Calculated properties

Zn(C2H5)2F* → Zn(C2H5)2* + F* on Rh(111) by rev-vdW-DF2 (remark: a reactant or product has no intact minimum) -> breaking Zn-F bond distance at the TS 2.80 angstrom, magnitude of the imaginary frequency at the transition state in the rigid-slab approximation 81 cm⁻¹, net Bader charge of the adsorbate at the transition state -0.34 e